Simulation summary

NaLiAl2O4 (sodium lithium aluminum oxide) (space group No. 12) by WC => computed band-gap energy 5.5 eV
MgAgAs-type YAuPb, neutral Au(Y) defect, 24 atoms per supercell by r²SCAN => near-Fermi-level density of states (DOS, window half-width ≈ 0.4 eV) 0.270 states/eV per atom
WMoSi4 (tungsten molybdenum silicide) (space group No. 12), neutral V(Si) defect (next to 2 Mo, 5 Si and 3 W), 36-atom supercell, referenced to the pure elements by PET-OMAD-S (machine-learned potential) => E_f 2.2 eV
Pd-Al compound PdAl2 (space group No. 225), neutral V(Al) defect, 48 atoms per supercell by GGA-PBEsol => near-Fermi-level density of states (DOS, window half-width ≈ 0.4 eV) 0.364 states/eV per atom